DFT results

We ran harmonic transition-state theory on RPBE//rev-vdW-DF2 on the reaction Al(CH3)3F* → Al(CH3)3* + F* on Al/Ru-terminated RuAl(110) (remark: a bond is so stretched that an adsorbate may be little more than its pieces; only an estimate, as no saddle converged) and found that its log10 of the forward rate constant in s⁻¹ at 200 °C is 10.8, its log10 of the forward rate constant in s⁻¹ at 300 °C is 11.1 and its log10 of the forward rate constant in s⁻¹ at 400 °C is 11.4. We ran harmonic transition-state theory on RPBE//rev-vdW-DF2 on the reaction N2H4* → 2 NH2* on Ru(0001) precovered with 3.1 Me-amd per nm² (1.59 nm² cell, Me-amd: N,N'-dimethylacetamidinate) (remark: the reactant is unbound in this method, so this means little) and found that its log10 of the forward rate constant in s⁻¹ at 200 °C is 6.8, its log10 of the forward rate constant in s⁻¹ at 300 °C is 7.9 and its log10 of the forward rate constant in s⁻¹ at 400 °C is 8.6. We ran harmonic transition-state theory on optB88-vdW//rev-vdW-DF2 on the reaction Ni(CH2CHCH2)(Cp)* → Ni(CH2CHCH)(Cp)* + H* on Al/Ni-terminated NiAl(110) precovered with 2.1 CH3CH(CH2)CH3 per nm² (A = 0.94 nm²) (remark: the same calculation in rev-vdW-DF2 missed its lab check on clean surfaces' barriers; may be too fast, as any rise to the separated fragments isn't counted) and found that its log10 of the forward rate constant in s⁻¹ at 200 °C is 2.2, its log10 of the forward rate constant in s⁻¹ at 300 °C is 4.0, its log10 of the forward rate constant in s⁻¹ at 400 °C is 5.2 and its log₁₀ of the reaction probability per gas-surface collision at 300 °C, without blocking by the layer is -5.7. When *OCFO → *CFO + *O over Ir(100) is calculated with harmonic transition-state theory on rev-vdW-DF2 (remark: this method missed its lab check on barriers), the log10 of the forward rate constant in s⁻¹ at 200 °C is 5.5, the log10 of the forward rate constant in s⁻¹ at 300 °C is 6.7, the log10 of the forward rate constant in s⁻¹ at 400 °C is 7.5 and the lg(k_rev/s⁻¹) at 300 °C, site-normalised, unit coverages is 6.5. When the reaction Mo((CH3)3CN)2(N(CH3)2)2* → Mo(CH3C(CH2)(CH3)N)((CH3)3CN)(N(CH3)2)2* + H* on Mo(321) precovered with 3.0 N(CH3)2 per nm² (A = 1.67 nm²) is calculated with harmonic transition-state theory on r2SCAN+rVV10//rev-vdW-DF2 (remark: the same calculation in rev-vdW-DF2 missed its lab check on clean surfaces' barriers; the program warned about an electronic state; an adsorbed state may be short-lived; may be too fast, as any rise to the separated fragments isn't counted), the log10 of the forward rate constant in s⁻¹ at 200 °C is 8.4, the log10 of the forward rate constant in s⁻¹ at 300 °C is 7.9 and the log10 of the forward rate constant in s⁻¹ at 400 °C is 7.6. When SiHOCH(CH3)2* → SiOCH(CH3)2* + H* on Si/Ti-terminated Ti5Si3(0001) is calculated with harmonic transition-state theory on optB88-vdW//rev-vdW-DF2 (remark: the same calculation in rev-vdW-DF2 missed its lab check on barriers; the program warned about an electronic state; the barrier may be too low, as DFT didn't follow the whole path), the log10 of the forward rate constant in s⁻¹ at 200 °C is 5.7, the log10 of the forward rate constant in s⁻¹ at 300 °C is 7.0, the log10 of the forward rate constant in s⁻¹ at 400 °C is 7.9 and the lg(k_rev/s⁻¹) at 300 °C, site-normalised, unit coverages is 1.7. When the cleavage of Si3H8* into SiH3SiHSiH3* and H* on the (100) face of Co/Si-terminated CoSi predosed with 0.6 iPr-dad per square nanometre (1.56 nm² cell, iPr-dad: 1,4-diisopropyl-1,4-diazabutadiene) is calculated with harmonic transition-state theory on optB88-vdW//rev-vdW-DF2 (remark: the same calculation in rev-vdW-DF2 missed its lab check on clean surfaces' barriers; an adsorbate has partly split; an adsorbed state may be short-lived; it may split as it lands), the log10 of the forward rate constant in s⁻¹ at 200 °C is 10.3, the log10 of the forward rate constant in s⁻¹ at 300 °C is 10.9 and the log10 of the forward rate constant in s⁻¹ at 400 °C is 11.3. We ran harmonic transition-state theory on r2SCAN+rVV10//rev-vdW-DF2 on CH3NCHC(CH2)O_ad → CH3NCH_ad + CH2CO_ad on NiSi(010) (Ni/Si-term., b < a < c) (remark: the same calculation in rev-vdW-DF2 missed its lab check on barriers) and found that its log10 of the forward rate constant in s⁻¹ at 200 °C is -1.2, its log10 of the forward rate constant in s⁻¹ at 300 °C is 1.3, its log10 of the forward rate constant in s⁻¹ at 400 °C is 3.1 and its lg(k_rev/s⁻¹) at 300 °C, site-normalised, unit coverages is -0.2. When the reaction AlH(Cp)* → Al(Cp)* + H* on Al-terminated Ni2Al3(10-11) is calculated with harmonic transition-state theory on r2SCAN+rVV10//rev-vdW-DF2 (remark: the same calculation in rev-vdW-DF2 missed its lab check on barriers), the log10 of the forward rate constant in s⁻¹ at 200 °C is 10.0, the log10 of the forward rate constant in s⁻¹ at 300 °C is 10.8, the log10 of the forward rate constant in s⁻¹ at 400 °C is 11.4 and the lg(k_rev/s⁻¹) at 300 °C, site-normalised, unit coverages is 9.3. We ran harmonic transition-state theory on rev-vdW-DF2 on the reaction Ti(CH3)Cp2* → Ti(CH3)(Cp)* + (Cp)* on N/Ti-terminated TiN(100) (remark: this method missed its lab check on barriers) and found that its log10 of the forward rate constant in s⁻¹ at 200 °C is 11.2, its log10 of the forward rate constant in s⁻¹ at 300 °C is 11.6, its log10 of the forward rate constant in s⁻¹ at 400 °C is 11.8 and its lg(k_rev/s⁻¹) at 300 °C, site-normalised, unit coverages is 9.7. When the reaction AlH(N(CH3)3)* → Al(N(CH3)3)* + H* on Al/Cu-terminated η2-CuAl(001) (axes b < c < a) is calculated with harmonic transition-state theory on RPBE//rev-vdW-DF2, the log10 of the forward rate constant in s⁻¹ at 200 °C is 7.1, the log10 of the forward rate constant in s⁻¹ at 300 °C is 8.2, the log10 of the forward rate constant in s⁻¹ at 400 °C is 8.9 and the lg(k_rev/s⁻¹) at 300 °C, site-normalised, unit coverages is 8.5. When the reaction Sc(cyclo[CCHCHCHCH])(Cp)* → Sc(Cp)* + cyclo[CCHCHCHCH]* on Sc/Si-terminated ScSi(010) (axes c < a < b) is calculated with harmonic transition-state theory on rev-vdW-DF2 (remark: this method missed its lab check on barriers; a much lower path may exist; no saddle, and the path may rise further), the log10 of the forward rate constant in s⁻¹ at 200 °C is -8.9, the log10 of the forward rate constant in s⁻¹ at 300 °C is -4.9, the log10 of the forward rate constant in s⁻¹ at 400 °C is -2.1 and the lg(k_rev/s⁻¹) at 300 °C, site-normalised, unit coverages is 8.4.